We ran r2SCAN+rVV10 on tetragonal (P42/nmc) HfO2 with Ba on 3.12% of the cation sites and compensating vacancies on 1.56% of the O sites (clamped to the polar phase's (111) plane at 0% biaxial strain, in its own lowest orientation, one quasi-random Hf31BaO63 cell) (remark: the tetragonal cell is distorted, and is tetragonal only on average) and found that its mean Born effective charge of Ba is 2.78 e, its mean Born effective charge of Hf is 5.24 e and its mean Born effective charge of O is -2.62 e.